Simulation summary

wurtzite gallium(III) nitride, Mn(Ga)-Ca(Ga) associate by r²SCAN => (+/0) thermodynamic transition level above the valence band edge 0.79 eV, (0/-) thermodynamic transition level above the valence band edge 1.28 eV, (-/2-) thermodynamic transition level above the valence band edge 2.21 eV